First-principles data

## scheelite SrWO4 in I41/a, -0.75% uniaxial strain along [110]
GGA-PBEsol results
lowest optical phonon frequency at Γ (imaginary shown as negative): 67.86 cm^-1
mean electronic dielectric constant ε<sub>∞</sub>: 3.632
direction-averaged n(0): 1.906
experiment: unstrained SrWO4 (scheelite, I41/a): refractive index = 1.8853 (single crystal, at 589.3 nm, along c, minimum deviation prism)

## ZnSc3Ru2 in P4/mmm
HSE results
remark: doubtful: it includes the strain energy of another functional's geometry
ΔH<sub>f</sub>: -0.7 eV/atom